Simulation summary

When the gas-phase dissociative ionization e⁻ + Hf(vinyl)(OMe)3 → Hf(OMe)3⁺ + C2H3 + 2 e⁻ is calculated with r²SCAN-D4//ωB97X-D3(BJ) (remark: not checked against measurements), the thermochemical threshold energy at 0 K is 9.47 eV. When the reaction Mo(NMe2)4 → Mo(NMe2)3* + NMe2* (Mo(NMe2)4 = tetrakis(dimethylamido)molybdenum) on bare Mo(110) (1.12 nm² cell) is calculated with optB88-vdW//r²SCAN+rVV10 (remark: r2SCAN+rVV10 missed its lab check on barriers; a higher saddle may lie on the way; other bonds change too), the transition-state energy (relative to the separated reactants) is -3.83 eV. We ran DD-PBE0 on HSE06 geometries on interstitial O in monoclinic HfO2 (P21/c) (charge +1, spin 1/2, about C1 symmetry, nucleus: Hf with 7 O at 2.05 to 2.26 Å, 3.22 Å from the atom with the most spin) and found that its net spin on the atom (in its Voronoi cell) is -0.002 electrons. We ran DD-RSH-CAM on interstitial As in InAl7N8 (Cm) (ordered alloy) (remark: a lower state may be missing; the guest may have taken a host atom's site; an unsure finite-size correction; this method missed its lab check) and found that its transition level above valence band (+5/+3) is 1.95 eV and its transition level below conduction band (+5/+3) is 3.28 eV. When an ordered monolayer of the carboxylic acid C13H26O2 (R-COOH → RCOO* + ½ H2, R = dodecyl) on clean Ru(0001) single-crystal surface (1-molecule cell, 3.97 molecules/nm²) is calculated with BEEF-vdW on rev-vdW-DF2 geometries (remark: not checked against measurements), the reaction energy per molecule (from the uncoated surface and the gas, negative if favourable) is -1.81 eV and the work function of the uncoated surface is 5.23 eV. When ethanethiol adsorbed on clean Ni(111) (coverage 1.20 per nm², reacted: split into C2H5S (on Ni) and H (on Ni), 1 S-H bond opened) is calculated with vdW-DF2 (remark: the same calculation in r2SCAN+rVV10 missed its lab check; other products may be lower), the reactive adsorption energy from the gas (negative if exothermic) is -1.41 eV. When an O atom (bonded to 2 In and 1 Ga; 3.11 Å from the defect) at an O vacancy holding one H (charge +1; as H on metal; the missing O was bonded to 2 In, 1 Ga and 1 Zn; nearest metals Ga at 1.8 Å, In at 2.2 Å, In at 2.3 Å, Zn at 2.4 Å and In at 3.6 Å) in a-InGaZnO4 obtained at a quenching rate of 270 K ps⁻¹ is calculated with LAK on r²SCAN geometries (remark: such values missed their lab check; a learned potential made the glass), the quadrupole coupling C_Q of ¹⁷O is 3.88 MHz. We ran optB88-vdW//r²SCAN+rVV10 on (cyclopentadienyl)tris(dimethylamido)hafnium adsorbed on a full inhibitor layer of iodoethane (bound by EtI → C2H5* + I*; 2.7 per nm²) on clean (111) facet of Cu (1.48 nm² periodic slab model) (remark: not checked against measurements) and found that its molecular adsorption energy (negative if bound) is -0.96 eV. We ran LAK on r²SCAN geometries on monoclinic Ga2O3 (β phase, C2/m) with a substitutional Ta density of 9.5×10²⁰/cm³ (2.5% of the Ga lattice sites) (periodically repeated neutral dopants, site with 6 O neighbors, r2SCAN lattice constants of the pristine host, no SOC) (remark: not checked against measurements) and found that its Fermi level above the conduction band edge is 1.062 eV. We ran harmonic transition-state theory on optB88-vdW//rev-vdW-DF2 on the reaction Ta(CH3CH(CH2)CH3)F4* → TaF4* + CH3CH(CH2)CH3* on Al-terminated Al3Ta(110) (remark: the same calculation in rev-vdW-DF2 missed its lab check on barriers; the barrier may be too low, as DFT didn't follow the whole path) and found that its log10 of the forward rate constant in s⁻¹ (200 °C) is 7.4, its log10 of the forward rate constant in s⁻¹ (300 °C) is 8.3, its log10 of the forward rate constant in s⁻¹ (400 °C) is 9.0 and its log10 of the backward rate constant in s⁻¹ (300 °C, per site at unit coverages) is 5.4. We ran transition-state theory on rev-vdW-DF2//r²SCAN+rVV10 on the reaction O-H* + MoOF4 → O-MoOF3* + HF on OH-terminated a-WO3 (4.1 OH/nm²) as a model for tungsten native oxide (surface cell area 1.46 nm², p = 10 Pa) (remark: this method missed its lab check on sticking probabilities; an unconfirmed saddle; an upper limit; one patch of a glass that a learned potential made; with estimated vibrations) and found that its log10 of the net rate per site in s⁻¹, ignoring competing reactions (150 °C) is 3.1, its log10 of the net rate per site in s⁻¹, ignoring competing reactions (250 °C) is 2.9, its log10 of the net rate per site in s⁻¹, ignoring competing reactions (350 °C) is 2.7 and its log10 of the net rate per site in s⁻¹, ignoring competing reactions (450 °C) is 2.5. When the reaction Co(CH2CHCH2)(CO)3* → Co(CH2CHCH2)(CO)2* + CO* on Co/Si-terminated CoSi(100) precovered with 3.8 CO per nm² (periodic surface cell of 1.56 square nanometres) is calculated with rev-vdW-DF2 (remark: this method puts whole depositions too far uphill; an adsorbed state may be short-lived), the reaction energy (each species adsorbed separately) is -1.81 eV. We ran HSE06 (partly with r²SCAN force constants) + T-matrix and Boltzmann transport on Sn on the P site in cubic AlP (charge state -1, free-carrier scattering neglected, defect concentration 1 × 10²⁰ cm⁻³) (remark: the same calculation in r2SCAN missed its lab check on dopants that give free carriers; the defect's scattering is probably a little low) and found that its mean phonon-defect scattering rate from the force-constant change alone (1 THz) is 0.045 ns⁻¹, its mean phonon-defect scattering rate from the force-constant change alone (1.5 THz) is 0.26 ns⁻¹, its mean phonon-defect scattering rate from the force-constant change alone (2 THz) is 1.1 ns⁻¹, its mean phonon-defect scattering rate from the force-constant change alone (3 THz) is 17 ns⁻¹, its mean phonon-defect scattering rate from the force-constant change alone (4 THz) is 93 ns⁻¹ and its mean phonon-defect scattering rate from the force-constant change alone (6 THz) is 70 ns⁻¹. We ran scalar-relativistic r²SCAN on an isolated neutral Be–Ar atom pair (lowest electronic state found, interaction energy divided by the bare nuclear Coulomb repulsion) (remark: not checked against measurements) and found that its screening function (0.07 Å apart) is 0.630, its screening function (0.1 Å apart) is 0.535, its screening function (0.125 Å apart) is 0.472, its screening function (0.15 Å apart) is 0.421, its screening function (0.2 Å apart) is 0.344 and its screening function (0.25 Å apart) is 0.285. We ran r²SCAN+rVV10//rev-vdW-DF2 on tetragonal WSi2(112) slab, Si-terminated, with adsorbed atomic Cl (remark: the same calculation in rev-vdW-DF2 missed its lab check on binding energies) and found that its harmonic free energy of adsorption at 10 Pa (200 °C) is -2.95 eV, its harmonic free energy of adsorption at 10 Pa (300 °C) is -2.75 eV and its harmonic free energy of adsorption at 10 Pa (400 °C) is -2.55 eV. When a pair made of interstitial O and O on the C site in 4H-SiC (P63mc) (4H polytype, charge 0, C1 but nearly Cs symmetry, local vibrational mode: the 2nd highest of 3, an asymmetric Si-O-Si stretch) is calculated with HSE06 at r²SCAN's lattice, the harmonic wavenumber is 1122 cm-1. We ran PBEsol (partly with r²SCAN force constants) + T-matrix and Boltzmann transport on a vacancy on the N sublattice of wurtzite GaN (q = +1, defect density 1×10²⁰ cm⁻³, without phonon-carrier scattering, orientational average) (remark: the same calculation in r2SCAN missed its lab check on dopants that give free carriers; the defect's scattering is probably a little low; a lower structure may have been missed; this charge state may not be the stable one) and found that its lattice thermal conductivity at 200 K is 129 W/(m K), its lattice thermal conductivity at 400 K is 71.3 W/(m K) and its lattice thermal conductivity at 600 K is 51.9 W/(m K). We ran PBE0-D3(BJ) on the gas-phase reaction PdCp(allyl) + H2O → PdCp(OH) + propene (remark: not checked against measurements; a ground state's spin is unsure) and found that its reaction enthalpy at 298 K is 154.5 kJ/mol and its reaction entropy at 298 K and 1 bar is 57 J/(mol K). When the gas-phase dissociative electron attachment e⁻ + MgH(vinyl) → Mg(vinyl) + H⁻ is calculated with B2GP-PLYP-D3(BJ)//ωB97X-D3(BJ) (remark: not checked against measurements), the thermochemical threshold energy at 0 K is 2.35 eV. We ran B2GP-PLYP-D3(BJ)//ωB97X-D3(BJ) on gaseous Ga(NMe2)2 (name: bis(dimethylamido)gallium) (remark: not checked against measurements) and found that its adiabatic ionization energy is 6.13 eV, its vertical electron affinity is 1.03 eV, its adiabatic electron affinity is 1.57 eV and its anion vertical detachment energy is 1.90 eV. When Y4PdGa12 (Im-3m) (DFT-r2SCAN optimised crystal structure) is calculated with DFT-HSE06, the mean Fermi velocity is 7.62 ×10⁵ m/s. We ran HSE06 (partly with r²SCAN force constants) + T-matrix and Boltzmann transport on Cl on N's site in BN (F-43m) (charge +1, 1 unpaired electron, no free-carrier scattering, 1e20 defects/cm³) (remark: the same calculation in r2SCAN missed its lab check on dopants that give free carriers; the defect's scattering is probably a little low; leaves out scattering by the defect's spin or reorientation) and found that its lattice thermal conductivity at 200 K is 879 W/(m K), its lattice thermal conductivity at 400 K is 339 W/(m K) and its lattice thermal conductivity at 600 K is 270 W/(m K). When a (011)-oriented Ni2Si surface (Pnma) (outer planes as cut: Ni2/Ni2/Si2/Si2 at depths of 0.0/0.9/1.0/1.9 Å, axes: 5.0 × 3.7 × 7.0 Å) is calculated with r²SCAN+rVV10//rev-vdW-DF2 (remark: not checked against measurements), the surface energy is 2.7 J/m². We ran r²SCAN-D4//ωB97X-D3(BJ) on gaseous OsBr (name: osmium monobromide) and found that its electronic energy of the sextet relative to the quartet is 0.17 eV.